1. Y2HfZrZn12 (P-6m2): DFT (LDA) (remark: doubtful: it includes the strain energy of another functional's geometry) energy relative to the composition-weighted average of YZrZn6 and YHfZn6 in their P-6m2 forms -0.383 meV atom⁻¹